With r2SCAN+rVV10, we obtain for one Ga atom on free-standing monolayer 1H-MoS2 with O in place of one S of the upper face (where it lands from above) (remark: the spin state depends on the k-mesh) a Hirshfeld moment of Ga of 0.00 μB and a net spin moment of 1 μB.